First-principles data

[r2SCAN+rVV10] SiF4 on F- and NH-terminated β-Si3N4(0001) (6.0 and 6.0 per nm², respectively), not dissociated, surface concentration 0.67E14 cm-2: shortest adsorbate-surface Si(ads)···F(surf) contact (non-bonded) = 3.05 Å, maximum change in Si–F bond length upon adsorption = 0.010 Å